Simulation summary

When BaLa2MgS5 (space group I4/mcm) is calculated with PBEsol, the E_form is -2.05 eV atom⁻¹.

When VMo2SiN2 (space group P4mm) is calculated with HSE06 (remark: doubtful: it includes the strain energy of another functional's geometry), the E_form is -0.20 eV atom⁻¹.

We ran optB88-vdW on Sc6CN2 (space group C2/m) (remark: doubtful: it includes the strain energy of another functional's geometry) and found that its E_form is -1.21 eV atom⁻¹.

We ran rev-vdW-DF2 on ZrWS4 (space group P2/m) and found that its E_form is -1.12 eV atom⁻¹.

We ran MACE-MPA-0 (machine-learned potential) on CeLi2Zn3 (space group P6/mmm) and found that its E_form is -0.15 eV atom⁻¹.

When GaNbO4 (space group P1) is calculated with PBEsol, the E_form is -2.39 eV atom⁻¹.

We ran AM05 on LaGaSn (space group P6/mmm) and found that its E_form is -0.57 eV atom⁻¹.

When In2GeTe (space group I-42d) is calculated with PBEsol, the E_form is -0.10 eV atom⁻¹.

We ran LDA on SiS2 (space group Pa-3) and found that its E_form is -0.41 eV atom⁻¹. Measurements on SiS2 (Ibam) find a formation enthalpy of -250.6 kJ/mol (298 K).

We ran HSE06 on NiAgCu5 (space group R3m) and found that its E_form is 0.12 eV atom⁻¹.

We ran PBEsol on Sr2UCdO6 (space group Fm-3m) and found that its E_form is -2.63 eV atom⁻¹.

We ran PET-OMat-S (machine-learned potential) on BaPt2BiSb (space group P21/m) and found that its E_form is -0.72 eV atom⁻¹.